| crystal | symmetry | case | functional | remark | result | measured |
|---|---|---|---|---|---|---|
| LiAlS₂ (lithium aluminum disulfide) | P3m1, trigonal | Pb-for-Al substitution, 1-in-9 replacement | DFT-r2SCAN | doubtful: it includes the strain energy of another functional's geometry | substitutional energy 2.42 eV | - |
| SnPb3Se4 | Pm-3m | neutral Sn-on-Se antisite (next to 4 Pb and 2 Sn), 32-atom cell, from the pure elements | DFT-PBEsol | - | formation energy E_f 2.15 eV | - |
| TiSiC₂ | P6₃mc, hexagonal | neutral H interstitial, 32-atom simulation cell | DFT-PBE | - | largest displacement of a host atom 0.839 Å | - |
| LiAuSn₂ | P3̄m1, trigonal | - | DFT-r2SCAN | doubtful: it includes the strain energy of another functional's geometry | enthalpy of formation -0.28 eV per atom | - |
| AgCu2Sn | P21/m | - | PET-OMAD-S (machine-learned potential) | - | modulus of rigidity (Hill average) 30.05 GPa; VRH Young's modulus 82.29 GPa; VRH Poisson's ratio 0.369; longitudinal sound velocity v_l (polycrystalline) 3.887 km s⁻¹; S-wave velocity of the polycrystalline material 1.770 km s⁻¹; θ_D from the mean sound velocity 239.2 K | - |
| VN (vanadium(III) nitride) | P6₃mc, hexagonal | (112̄0) surface, 8.9 Å thick film | DFT-PBE | doubtful: it includes the strain energy of another functional's geometry | E_surf 1.48 J m-2 | - |
| NbW | Cmme | (100) surface, 9.7 Å film | DFT-PBE | - | average nearest-neighbor distance 2.636 Å; film thickness (nucleus to nucleus) 8.118 Å; minimum interatomic distance 2.559 Å | - |
| YScGaN₃ | P3m1, trigonal | Zn-for-Ga substitution, 1-in-4 replacement | DFT-PBE | doubtful: the moment doesn't fit the electron count, so bands are partly filled on this k-mesh | M_tot per cell 0.539 μ_B; maximum atom-resolved spin moment 0.078 μ_B | - |
| wurtzite CdS | P63mc | (10-10) surface, 7.1 Å film | DFT-PBEsol | - | ionisation energy 5.94 eV | CdS (P63mc): ionisation energy 7.21 eV |
| NiAgCu₂ | P2₁/m, monoclinic | (010) surface, 7.9 Å thick film | DFT-PBEsol | - | work function φ 4.46 eV | - |
| rock-salt MgSe | Fm-3m | neutral Cu interstitial, 54-atom cell, Se-rich | PBE+D3(BJ) | doubtful: it includes the strain energy of another functional's geometry | formation energy E_f 1.95 eV | - |
| WMo | Imma, orthorhombic | (010) surface, 4.4 Å thick film | DFT-PBE | - | calculated E_gap 0.00 eV | - |
| γ-SnF2 | P41212 | (001) surface, 8.2 Å film | HSE06@PBE | - | calculated minimum direct band gap 5.206 eV | - |
| Hf₂ZrS₆ | C2/m, monoclinic | freestanding sheet, 2 ML | PBE0@PBE | - | calculated E_gap 2.63 eV | - |
| millerite (NiS) | R3m | - | DFT-PBEsol | - | density of electronic states g(E) within roughly 0.2 eV on either side of the Fermi level 0.461 states/eV per atom | - |
| HgZnTe2 | R3m | Al substituting for Zn, 1 in 7 | PBEsol+D3 | doubtful: it includes the strain energy of another functional's geometry | substitutional energy 0.80 eV | - |